DFT results

[r²SCAN] AlAs [F-43m], stretched along [100] with all other stress components relaxed to a constant 2 GPa hydrostatic tension, stress and strain in excess of their hydrostatic values: enthalpy change ΔH at a tensile strain of 30% = 538.7 meV/atom, enthalpy change ΔH at a tensile strain of 32.5% = 618.9 meV/atom, enthalpy change ΔH at a tensile strain of 35% = 699.4 meV/atom, enthalpy change ΔH at a tensile strain of 37.5% = 779.3 meV/atom, enthalpy change ΔH at a tensile strain of 40% = 856.5 meV/atom
[r²SCAN] ZnO [P63mc], wurtzite structure, under a constant hydrostatic pressure of 8 GPa, in tension along [2-1-10], other stresses relaxed, stress and strain counted from the hydrostatic state: enthalpy change ΔH at a tensile strain of 1% = 0.4 meV/atom, enthalpy change ΔH at a tensile strain of 2.5% = 2.2 meV/atom, enthalpy change ΔH at a tensile strain of 5% = 8.2 meV/atom, enthalpy change ΔH at a tensile strain of 7.5% = 17.7 meV/atom, enthalpy change ΔH at a tensile strain of 10% = 30.0 meV/atom, enthalpy change ΔH at a tensile strain of 12.5% = 44.4 meV/atom
[r²SCAN] TaAl3 [I4/mmm], D022 structure, under a constant hydrostatic pressure of 4 GPa, in tension along [100], other stresses relaxed, stress and strain counted from the hydrostatic state (remark: past the first instability in r2SCAN): enthalpy change ΔH at a tensile strain of 13.8% = 182.1 meV/atom, enthalpy change ΔH at a tensile strain of 14.6% = 200.6 meV/atom, enthalpy change ΔH at a tensile strain of 15% = 210.3 meV/atom, enthalpy change ΔH at a tensile strain of 15.6% = 223.9 meV/atom, enthalpy change ΔH at a tensile strain of 16.2% = 236.4 meV/atom, enthalpy change ΔH at a tensile strain of 17.5% = 221.9 meV/atom